Simulation summary

| crystal | space group | case | method | remark | formation enthalpy [eV per atom] |
|---|---|---|---|---|---|
| CoPS4 | - | sheet | PBEsol | - | -0.35 |
| Mg2TiCrO6 | P4/mmm | - | PBE | - | -2.17 |
| Ge₄SeTe₃ | P4/mmm | - | PBEsol | - | -0.12 |
| HfNbSi₂O₈ | I4̄m2 | - | PBE | - | -2.85 |
| Ge2SbInSe5 | P3m1 | - | r²SCAN+rVV10+SOC | doubtful: it includes the strain energy of another functional's geometry | -0.31 |
| Pt₂RhCu₉ | P4/mmm | - | PBEsol | - | -0.06 |
| TiSiO4 | Cmmm | - | rSCAN | doubtful: it includes the strain energy of another functional's geometry | -3.00 |
| Sc₂Y₂AlN₅ | R3m | - | PET-OMAD-S+D3(BJ) (machine-learned potential) | - | -1.88 |